{"compound": "barium scandium gallium selenide (Ba2ScGaSe5)", "space_group": "Cmc21", "system": "at 600 K", "method": "r2SCAN+rVV10", "median mean free path Λ of thermal energy carriers [nm]": 11, "median velocity of the phonons responsible for heat conduction [km/s]": 1.7, "median lifetime of heat-carrying phonons [ps]": 5.4}
{"compound": "zinc arsenide (ZnAs)", "space_group": "Pbca", "system": "at 300 K", "method": "DFT-r2SCAN", "median mean free path Λ of thermal energy carriers [nm]": 89, "median velocity of the phonons responsible for heat conduction [km/s]": 2.4, "median lifetime of heat-carrying phonons [ps]": 26}